First-principles data

formula  symmetry  case  method  spin-up minus spin-down electron count in the atom's Voronoi cell [electrons]
diamond cubic Si  Fd-3m  Mg on Si's site, charge 0, spin 1, about C3v symmetry, nucleus: Si with 4 Si at 2.35 to 2.36 Å, 5.81 Å from the atom with the most spin, mean of 6 alike  PBEsol on HSE06 geometries  0.016